First-principles data

With rSCAN, we obtain for a neutral Ge vacancy in Sn2GeSeTe2 in P3m1 (24-atom cell, from the pure elements) (remark: doubtful: it includes the strain energy of another functional's geometry) an E_f of 0.13 eV.
Calculations on Bᵢ⁰ in orthorhombic CsSi in Cmcm (36-atom cell, Cs-rich) with PET-OMat-S (machine-learned potential) yield an E_f of 1.26 eV.
With MACE-MPA-0 (machine-learned potential), we obtain for Li_Ag⁰ in trigonal LiAg₂ in P3̄m1 (27-atom cell, Li-rich) an E_f of -0.47 eV.
Calculations on a neutral O vacancy (next to 2 Ir and 1 Ti) in WTiIr2O8 in Immm (24-atom cell, from the pure elements) with PBEsol yield an E_f of 3.75 eV.
Calculations on a neutral Se vacancy (site 4 of 6) in Sn2Ge2SSe3 in Pm (32-atom cell, from the pure elements) with rVV10 yield an E_f of 2.07 eV.
With SevenNet-l3i5 (machine-learned potential), we obtain for v_Ca⁰ in scheelite-type CaZnF₄ (24-atom cell, from the pure elements) an E_f of 13.10 eV.
Calculations on v_Ti⁰ (site 2 of 3) in monoclinic HfTi₅N₆ in C2/m (24-atom cell, from the pure elements) with r2SCAN (remark: doubtful: it includes the strain energy of another functional's geometry) yield an E_f of 3.39 eV.
Calculations on v_Na⁰ in orthorhombic Na₂SeO₄ in Fddd (28-atom cell, from the pure elements) with PBEsol (remark: doubtful: it includes the strain energy of another functional's geometry) yield an E_f of 5.09 eV.
Calculations on a neutral F interstitial in SiC in Cmmm (28-atom cell, C-rich) with LDA (remark: doubtful: it includes the strain energy of another functional's geometry) yield an E_f of -2.30 eV.
Calculations on v_Cd⁰ in tetragonal ordered Cd₀.₂₅Hg₀.₇₅Se in P4̄2m (under -0.5% of biaxial strain in the (001) plane, 32-atom cell, from the pure elements) with PBEsol+D3 (remark: doubtful: it includes the strain energy of another functional's geometry) yield an E_f of 2.78 eV.
With PBE+D3(BJ), we obtain for Va_S⁰ (site 4 of 4) in trigonal MoVS₄ in P3̄m1 (48-atom cell, from the pure elements) an E_f of 3.33 eV.
With TPSS, we obtain for Bᵢ⁰ in beta1-Ni₃Si (32-atom cell, Si-rich) (remark: doubtful: it includes the strain energy of another functional's geometry) an E_f of 0.85 eV.